We ran HSE06@PBE on Be1 Mg1 Se2 (P3m1) and found that its calculated Eg^dir is 3.622 eV. When AlB2-type TiB2 ((0001)-plane biaxial strain: -3%) is calculated with DFT (PBEsol), the ab-plane electron-phonon resistivity at 300 K is 4.426 μΩ·cm, the ρc (phonon-limited, 300 K) is 5.500 μΩ·cm, the electron-phonon coupling strength λ is 0.098 and the electron mean free path at 300 K is 50.50 nm. As measured, unstrained TiB2 (P6/mmm) has a resistivity of 6.6 μΩ cm (single crystal, 298 K) and a resistivity of 6.5 μΩ cm (single crystal, along c, 293 K). When Cu3Au-type PtCu3 (under 6 GPa pressure) is calculated with DFT (PBE), the atomic volume is 13 Å3/atom. We ran DFT (PBEsol) on delta-TiN (uniaxial strain ε = +1.2% along [001]) and found that its resistivity ρ at 300 K is 15 μΩ·cm. As measured, unstrained TiN (rock-salt, Fm-3m) has a resistivity of 25 μΩ cm.